Simulation summary

interstitial H near the SiO$_{2}$/Si$_{0.5}$Ge$_{0.5}$(001) interface, with Si$_{0.5}$Ge$_{0.5}$ strained to match Si, distance to interface 2 = 1.1 Å, in a-SiO$_{2}$, CN(O) = 1 at q = +1, CN(Si) = 1 at q = -1 by hybrid DFT (HSE06) (remark: one site in one model; its rebonding leaves an atom further out short of a bond; this method missed its lab check) -> isotropic Ge-73 hyperfine coupling of the atom with the most spin (charge state 0) -97.4 MHz
a Ge vacancy near the interface of HfO2 on Ge(001), 1.8 Å into the Ge from interface 1, the upper (001) face of Ge against HfO2, at a site bonded to 4 Ge by hybrid DFT (HSE06) (remark: one site in one model; this method missed its lab check) -> isotropic Ge-73 hyperfine coupling of the atom with the most spin (charge state -3) -334.0 MHz
interstitial hydrogen near the interface between SiO$_{2}$ and Ge(001), amorphous SiO$_{2}$ layer, 1.0 Å away from interface 2, bonded to 1 oxygen atom(s) when the charge is +1 and 1 when it is -1 by hybrid DFT (HSE06) (remark: one site in one model; the H stays a proton, with its electrons on the stack's own atoms; this method missed its lab check) -> isotropic Ge-73 hyperfine coupling of the atom with the most spin (charge state 0) -214.6 MHz